DFT results

crystal, space group, system, theory, remark, result
ScCo2ZnGe2, "P-3m1, No. 164", "magnesium-for-zinc substitution, 1 out of 6", MACE-MPA-0 (machine-learned potential), -, ΔE_sub -0.1 eV
Mo3Al2C, P4132, "Tl substituting for Al, 1 in 8", r²SCAN-L, doubtful: it includes the strain energy of another functional's geometry, ΔE_sub 2.3 eV
Ce2Si7, Cmmm, "Ga substituting for Si (4-fold site), 1 in 28", PET-OMat-S (machine-learned potential), -, ΔE_sub 0.2 eV
Hf7Ta, "Im-3m, No. 229", -, LDA (VWN), -, "near-Fermi-level density of states (DOS, window half-width ≈ 0.4 eV) 1.802 states/eV per atom"